When an ordered monolayer of the thiol C18H38S (R-SH → RS* + ½ H2, R = octadecyl) on pristine Al(111) (3.63 molecules per nm², 1 per cell) is calculated with BEEF-vdW on rev-vdW-DF2 geometries (remark: not checked against measurements; a thicker slab binds a little more weakly), the per-molecule reaction energy ΔE_r (from the uncoated surface and gaseous reactant, ΔE_r < 0 favorable) is -2.35 eV. We ran LAK with a full core hole on r²SCAN geometries on the O atom (of those within 4 Å) whose 1s level changes most at an O vacancy (charge +2) in amorphous In-Ga-Zn oxide (In:Ga:Zn = 5:1:3) (remark: such values missed their lab check; a learned potential made the glass; some sites aren't minima in HSE06; some sites include a lasting rearrangement of the glass) and found that its center of gravity of the O K-edge absorption from 528 to 548 eV (mean of 27 sites, 1 eV broadening, energy scale calibrated to the measured ZnO peak) is 538.33 eV, its O K-edge absorption centroid (528–548 eV, 1 eV broadening, calibrated to the measured ZnO peak, minimum over 27 sites) is 537.86 eV, its normalized first moment of the O K-edge XAS over 528–548 eV (1 eV broadening, energy axis aligned to the experimental ZnO peak, highest of 27 sites) is 538.72 eV, its dispersion (1 s.d.) of oxygen K-edge X-ray absorption centroids across 27 sites is 0.23 eV, its centre of gravity of the oxygen K-edge absorption spectrum in the range 528–548 eV (broadened by 1 eV, calibrated to the experimental ZnO peak), mean for the 6 sites with 2 In and 2 Zn nearest neighbours is 538.29 eV and its centre of gravity of the oxygen K-edge absorption spectrum in the range 528–548 eV (broadened by 1 eV, calibrated to the experimental ZnO peak), mean for the 5 sites with 3 In and 1 Zn nearest neighbours is 538.17 eV. We ran r2SCAN on an O atom (bonded to 1 Ga and 2 Zn; 3.99 Å from the defect) at interstitial H (charge +1; as a hydroxyl; nearest metals Ga at 2.3 Å, In at 2.8 Å, Ga at 3.0 Å, Zn at 3.1 Å and Ga at 3.2 Å) in amorphous phase of In-Ga-Zn-O with 1:4:1 cation stoichiometry (remark: such values missed their lab check; a learned potential made the glass; includes a lasting rearrangement of the glass) and found that its ¹⁷O quadrupolar coupling constant C_Q is 4.24 MHz and its η_Q is 0.71. When CdSe [P63mc] (wurtzite structure, in shear on (0001) along [2-1-10], other stresses relaxed) is calculated with r2SCAN, the strain perpendicular to the slip plane at a shear strain of 1.4% is 0.0 %, the strain perpendicular to the slip plane at a shear strain of 3.5% is 0.0 %, the strain perpendicular to the slip plane at a shear strain of 7% is 0.0 %, the strain perpendicular to the slip plane at a shear strain of 10.5% is 0.0 %, the strain perpendicular to the slip plane at a shear strain of 14% is 0.0 % and the strain perpendicular to the slip plane at a shear strain of 17.5% is -0.1 %. We ran r²SCAN ΔSCF on r²SCAN+rVV10 geometries on an F atom (in F4Mo; bonded to Mo; accepting an H bond from O; one of 2 alike) of the adsorbed product of the step O-H* + O-MoF5* → (O)2MoF4* + HF (earlier: MoF6 binds at O-H and loses F as HF) on amorphous InGaZnO4 bearing 6.9 OH groups per square nanometer (coverage 0.86 per nm²) (remark: its lab check passed, but had no case like this; one small patch, and a learned potential made the glass; the surface is metastable, as it has a lower form; the product may have lower forms; less sure, as electrons probably drifted into a level that the hole pulls down) and found that its E_B(F 1s) (adsorbate-free surface E_vac = 0, calibrated to one experimental line) is 689.26 eV. We ran r2SCAN on an O atom (neighbours Zn at 1.86 Å (which has 4 O), Zn at 1.88 Å (4 O), Zn at 1.91 Å (4 O)) in gallium zinc oxide (amorphous, 1 Ga per 2 Zn) (defect-free, quenched sample 6) (remark: not checked against measurements; a learned potential made the glass) and found that its ΔE_B(O 1s, initial state) with respect to the pristine-film O average is -0.68 eV. We ran DD-r²SCAN on the vacancy-calcium pair (V_O–Ca_Ga) in monoclinic gallium oxide (on the O site with 3 Ga neighbours at a mean 1.91 Å and the Ga site with 6 O neighbours at a mean 2.00 Å, net spin 0 μB at charge +1 and 1 μB at charge 0) (remark: one charge is never the lowest (negative U); the host also self-traps holes; such values missed their lab check) and found that its photon energy of vertical emission on hole capture at charge 0, if radiative is 2.02 eV. When the gas-phase oxygen atom transfer (OAT) reaction of Ru(CH2CHCHCH2)(CO)2 with N2O forming RuO(CH2CHCHCH2)(CO)2 and N2 is calculated with ωB97X-D3(BJ), the Hirshfeld partial charge on the Ru atom of the first reactant is 0.31 e, the length of the reacting N–O bond in the second reactant is 1.18 Å, the Mayer's bond order for the reacting nitrogen-oxygen bond in the second-listed reactant is 1.74 and the q(N) (Hirshfeld, reacting atom of reactant 2) is 0.22 e.